Calculated properties

At the HISS level, a neutral missing tantalum atom (site 4 of 4) in monoclinic C8 Hf3 Nb1 Ta4 (#8) (supercell of 48 atoms) shows a DOS near E_F (about ±0.4 eV) of 0.205 states/eV per atom.

According to DFT (r2SCAN), La substituting for Nb in delta′-NbN (P63/mmc) (1 in 18) has a DOS near E_F (about ±0.4 eV) of 0.259 states/eV per atom.

At the DFT-PBEsol level, orthorhombic Ir1 Ni1 Y2 (#38) shows an incompressibility of 100 GPa.

At the vdW-DF3-opt2 level, a neutral Ba interstitial in BaAlGe (P63/mmc) (48-atom cell) shows a DOS near E_F (about ±0.4 eV) of 0.437 states/eV per atom.